| Compound | Case | Theory | Remark | Result |
|---|---|---|---|---|
| bare rutile TiO2(110) | ordered monolayer of the phosphonic acid C7H9O3P (R-PO(OH)2 → RPO3H* + H*, R = benzyl, H* on a surface anion), areal density 2.61 nm⁻², 1-molecule supercell | rev-vdW-DF2 | this kind of calculation missed its lab check; sensitive to the slab's thickness; such tilts were far too large | inclination of the molecular tails to the surface normal 56 ° |
| α-cristobalite SiO2(101) slab bearing 4.9 single silanols (≡Si-OH) per square nanometer of surface | gain peak (mostly the symmetric C-H stretch of CH3 bonded to N) in the infrared difference spectrum (after less before, reacting groups only, field normal to the surface, 20 cm-1 line width) of the step Hf-O-H* + Hf(NMe2)4 → Hf-O-Hf(NMe2)3* + HNMe2 (earlier: HfCl4 binds at O-H and loses Cl as HCl, then H2O replaces the grafted group's Cl with OH, releasing HCl (three times)), cell covering 1.6 square nanometres | r²SCAN+rVV10 | such values missed their lab check in r2SCAN+rVV10; the product may have lower forms | harmonic vibrational frequency 2936 cm^-1 |